LiHg2TlSe2S2 (No. 5) / PET-MAD-S 1.6 (machine-learned potential) / heat of formation -0.52 eV per atom
Sc3MgO (No. 221) / DFT (LDA) / heat of formation -1.45 eV per atom
AuCu2Sn (No. 119) / PET-OMat-S (machine-learned potential) / heat of formation -0.01 eV per atom
W2Nb2S4TeSe3 (No. 6) / rVV10 / heat of formation -0.74 eV per atom
pyrophanite (MnTiO3) (R-3) / DFT (r2SCAN) / heat of formation -2.84 eV per atom; vs experiment: formation enthalpy -1354 kJ/mol (298 K)
Y2RhAuAl4 (No. 38) / DFT (r2SCAN) / heat of formation -0.83 eV per atom
ilmenite-type CuVO3 (R-3) / DFT (PBEsol) / heat of formation -1.81 eV per atom
Ga4NP2As (No. 160) / DFT (PBEsol) / heat of formation -0.22 eV per atom
Zr3Nb3C4 (No. 5) / optPBE-vdW / heat of formation -0.65 eV per atom
SnGe3Si8 (P3m1) / PET-MAD-S 1.6 (machine-learned potential) / heat of formation 0.06 eV per atom
HfTi2AlB (No. 123) / DFT (LDA) / heat of formation -0.36 eV per atom
SrZnPtO4 (No. 10) / DFT (r2SCAN) / heat of formation -1.63 eV per atom
SrFeN (No. 129) / MACE-MPA-0 (machine-learned potential) (remark: doubtful: it relaxed to a cell whose proportions differ from the given one's by over 8%) / heat of formation -0.24 eV per atom
Cu3Si2 (No. 166) / optB88-vdW (remark: doubtful: it includes the strain energy of another functional's geometry) / heat of formation 0.18 eV per atom
Y3AgZn2 (P-3m1) / r²SCAN+SOC / heat of formation -0.38 eV per atom
InSe (No. 216) / HSE06+D3(BJ) (remark: doubtful: it includes the strain energy of another functional's geometry) / heat of formation -0.20 eV per atom; vs experiment: InSe (phase not stated): formation enthalpy -118 kJ/mol (powder, 298.15 K, uncertainty 13 kJ/mol, auxiliary data not documented, oxygen combustion calorimetry)
Hf5Zr3S4 (Cm) / optPBE-vdW / heat of formation -1.11 eV per atom
Mo2Si (No. 140) / r²SCAN+SOC / heat of formation -0.31 eV per atom
RbCd3ZnPAs2 (No. 25) / DFT (PBEsol) / heat of formation -0.19 eV per atom
In2Al2NP3 (No. 156) / DFT (PBEsol) / heat of formation -0.25 eV per atom
MoAu4 (No. 166) / DFT (PBEsol) / heat of formation 0.11 eV per atom
MoIn4 (Im-3m) / DFT (LDA) / heat of formation 0.00 eV per atom
La2FeMo3C4 (No. 21) / DFT (PBEsol) / heat of formation 0.03 eV per atom
Ti2VAlN2 (Imm2) / hybrid DFT (HSE06) (remark: doubtful: it includes the strain energy of another functional's geometry) / heat of formation -0.98 eV per atom